First-principles data

formula; system; theory; remark; maximum potential energy along the trajectory relative to the perfect crystal [eV]
WS2; S knock-on, 2H structure, 3-fold W coordination, 150 atoms per simulation cell, 0 K, r2SCAN+rVV10 lattice, initial velocity ≈3° from [10-10] and 65° from one of the atom's outgoing bond vectors, along a line missing the W 3.7 Å ahead by 1.4 Å, single 24.8 eV recoil event; RPBE on r2SCAN geometries; "not checked against measurements; may be off, as a trajectory didn't conserve energy well"; 19.18